Formula  System  Theory  Remark  Result
unsupported 5-cation-layer Hf₀.₅Zr₀.₅O₂ (211) slab cleaved from the antipolar Pbca phase  top and bottom each with 4 NH instead of O per 90 Å² cell, alternating atomic layers of Hf and Zr, (hkl) in the 10.0 × 5.2 × 5.1 Å setting  r2SCAN+rVV10  not checked against measurements; sensitive to the arrangement of H  mean cation Bader charge in cation layer 1 (counted from the face with the higher vacuum level) 2.60 e; mean cation Bader charge in cation layer 2 (counted from the face with the higher vacuum level) 2.67 e; mean cation Bader charge in cation layer 3 (counted from the face with the higher vacuum level) 2.67 e; mean cation Bader charge in cation layer 4 (counted from the face with the higher vacuum level) 2.67 e; mean cation Bader charge in cation layer 5 (counted from the face with the higher vacuum level) 2.59 e
(0001) slab in vacuum with 7 cation layers cleaved from bulk wurtzite GaN (space group P6_3mc)  2×2 surface unit cell (35 Å²) with 3 each of OH⁻ and H⁺ adsorbed on the positive and negative sides, respectively  r2SCAN+rVV10  not checked against measurements  mean cation Bader charge in cation layer 1 (counted from the polarization's positive face) 1.74 e; mean cation Bader charge in cation layer 2 (counted from the polarization's positive face) 1.66 e; mean cation Bader charge in cation layer 3 (counted from the polarization's positive face) 1.62 e; mean cation Bader charge in cation layer 4 (counted from the polarization's positive face) 1.62 e; mean cation Bader charge in cation layer 5 (counted from the polarization's positive face) 1.62 e; mean cation Bader charge in cation layer 6 (counted from the polarization's positive face) 1.62 e
a free-standing (011) film of 3 cation layers cut from non-polar orthorhombic (Pbcn) HfO2  indexed on a 4.9 × 5.7 × 5.2 Å cell, bare  r2SCAN+rVV10  not checked against measurements; it may have no barrier to the lower form; only metastable  mean cation Bader charge in cation layer 1 (counted from the face with the higher vacuum level) 2.54 e; mean cation Bader charge in cation layer 2 (counted from the face with the higher vacuum level) 2.60 e; mean cation Bader charge in cation layer 3 (counted from the face with the higher vacuum level) 2.50 e